DFT results

At the r2SCAN+rVV10 on r2SCAN geometries level, one impact of a neutral 50 eV Ar atom on Si(100)-(2×1), with one H on each dimer atom (incident at 75° from the normal, on a line that passes 1.61 Å from H 1.4 Å above the top and 0.75 Å from H 1.4 Å above the top, slab at 0 K) (remark: not checked against measurements; one trajectory, not a mean) shows a lasting energy change (of the relaxed slab and whatever left it, at rest, over the untouched slab and the free projectile) of 2.80 eV.